First-principles data

## single Al atom on freestanding 1T-PtSe2 monolayer with two Se vacancies at nearest sites on opposite faces
rev-vdW-DF2 on r²SCAN+rVV10 geometries results
remark: not checked against measurements; leaving the opening costs more
barrier to pass through the sheet from where it lands: 0.77 eV

## one Al atom on a freestanding ML h-BN membrane with a single N-site vacancy (V_N)
rev-vdW-DF2 on r²SCAN+rVV10 geometries results
remark: not checked against measurements
barrier to pass through the sheet from where it lands (from above): 2.64 eV
barrier to pass through the sheet from where it lands (from below): 2.64 eV

## Nb single atom on pristine 1H-phase MoTe2 monolayer, free-standing
HSE06+rVV10 on r²SCAN+rVV10 geometries results
remark: not checked against measurements; the top is a crossing of two electronic states; a trap on the path costs more to leave; assumes that the spin changes freely
barrier to pass through the sheet from where it lands: 0.72 eV

## one palladium atom on an unsupported 1H-MoTe2 monolayer with a pair of tellurium vacancies stacked directly above one another in the two faces
rev-vdW-DF2 on r²SCAN+rVV10 geometries results
remark: not checked against measurements; leaving the opening costs more
barrier to pass through the sheet from where it lands: 1.28 eV

## one Sn atom on a substrate-free 1H-TaS2 single layer with an isolated S vacancy in the upper atomic plane of S
RPBE on rev-vdW-DF2 geometries results
remark: not checked against measurements
barrier to pass through the sheet from where it lands (from above): 4.79 eV
barrier to pass through the sheet from where it lands (from below): 4.44 eV

## Al adatom on a free-standing 1H-MoS2 monolayer with a nearest-neighbour S divacancy in the top layer
HSE06+rVV10 on r²SCAN+rVV10 geometries results
remark: not checked against measurements
barrier to pass through the sheet from where it lands (from above): 2.65 eV
barrier to pass through the sheet from where it lands (from below): 2.11 eV

## one Zn atom on free-standing monolayer 1H-TaS2 with O in place of one S of the upper face
r²SCAN+rVV10 on rev-vdW-DF2 geometries results
remark: not checked against measurements; noisy, as this method makes the sheet falsely magnetic
barrier to pass through the sheet from where it lands (from above): 2.93 eV
barrier to pass through the sheet from where it lands (from below): 3.21 eV

## Rh (single atom) / free-standing pristine 1L GaSe
HSE06+rVV10 on r²SCAN+rVV10 geometries results
remark: not checked against measurements; a trap on the path costs more to leave
barrier to pass through the sheet from where it lands: 0.01 eV

## one Na atom on suspended graphene with a hexa-vacancy comprising one hexagonal ring
r²SCAN+rVV10 results
remark: not checked against measurements; the atom falls into the opening, which then holds it; leaving the opening costs more
barrier to pass through the sheet from where it lands: 0.00 eV

## one molybdenum atom on an unsupported, defect-free monolayer of 1T-HfS2
rev-vdW-DF2 on r²SCAN+rVV10 geometries results
remark: not checked against measurements
barrier to pass through the sheet from where it lands: 2.53 eV

## single Mo atom on freestanding pristine graphene
r²SCAN+rVV10 results
remark: not checked against measurements; assumes that the spin changes freely
barrier to pass through the sheet from where it lands: 7.32 eV

## one Li atom on free-standing monolayer 1H-MoS2 with Re in place of one Mo
rev-vdW-DF2 on r²SCAN+rVV10 geometries results
remark: not checked against measurements
barrier to pass through the sheet from where it lands: 3.39 eV

## one Y atom on free-standing graphene with a six-atom hole (one ring)
r²SCAN+rVV10 results
remark: not checked against measurements; the atom falls into the opening, which then holds it; leaving the opening costs more
barrier to pass through the sheet from where it lands: 0.00 eV

## one copper atom on an unsupported, defect-free monolayer of 1T-HfSe2
RPBE on r²SCAN+rVV10 geometries results
remark: not checked against measurements; may not be converged
barrier to pass through the sheet from where it lands: 1.90 eV

## single-atom Bi on a suspended graphene sheet with a 4N-substituted divacancy rim
rev-vdW-DF2 on r²SCAN+rVV10 geometries results
remark: not checked against measurements
barrier to pass through the sheet from where it lands: 3.68 eV

## Ta single atom on pristine 1H-phase MoS2 monolayer, free-standing
RPBE on r²SCAN+rVV10 geometries results
remark: not checked against measurements; a trap on the path costs more to leave
barrier to pass through the sheet from where it lands: 2.00 eV